DFT results

Crystal; System; Functional; Remark; Initial-state O 1s core-level shift (CLS) from the mean O binding energy in the defect-free film [eV]; Initial-state oxygen 1s core-electron binding energy minus that of the same atom without the defect [eV]
amorphous InGaZnO4; "O atom (bonded to 1 In and 2 Ga; to 1 In, 1 Ga and 1 Zn without the defect; 2.26 Å from the defect) at interstitial H (charge -1; as a hydroxyl; nearest metals Zn at 2.5 Å, Ga at 2.7 Å, Zn at 2.7 Å, In at 2.8 Å and Zn at 2.8 Å)"; DFT (r2SCAN); "not checked against measurements; a learned potential made the glass; metals trap two of the electrons, and in HSE06 such forms are almost never as stable as charge +1; includes a lasting rearrangement of the glass; without the cell's charged background, about 0.2 eV higher per unit of positive charge; with the core hole its sign may differ"; -0.10; -0.13